A (010)-oriented surface of monoclinic nickel aluminum phosphide (Ni$_{2}$AlP) (P2$_{1}$/c) (10.9 Å thin film) was studied in DFT-HSE06, where its vacuum work function equals 4.79 eV.
A film, in (10$\bar{1}$0) orientation, of TiTaAl intermetallic (≈8-Å-thick layer) was studied in DFT-PBEsol, where its vacuum work function equals 3.97 eV.
Within DFT-HSE06, the (110) surface of VRhSb (F-43m) (6.4 Å film) is found to have a vacuum work function of 4.46 eV.
a tetragonal As1 B3 N2(100) slab (I$\bar{4}$m2) (5.7 Å thin film) was studied in HLE16 (remark: doubtful), where its vacuum work function equals 4.97 eV.
Within DFT-HSE06, a (100)-oriented surface of tetragonal BaPd$_{2}$Sn$_{2}$ intermetallic (P4/nmm) (7.1 Å thin film) is found to have a vacuum work function of 3.48 eV.
A (1 0 1)-oriented surface of YCuBi2 (P4/nmm, no. 129) (8.1 Å thick film) was studied in DFT-r2SCAN, where its vacuum work function equals 4.02 eV.
Within DFT-HSE06, a (100) film of Pd5Ni7 (about 12 Å thick ({10-12} on the underlying hexagonal axes), with Ge for the outermost Pd) (remark: doubtful) is found to have a vacuum work function of 4.30 eV.
The (010) surface of FeCoPt2 (Cm) (4.0 Å film) was studied in vdW-DF-cx, where its vacuum work function equals 4.69 eV.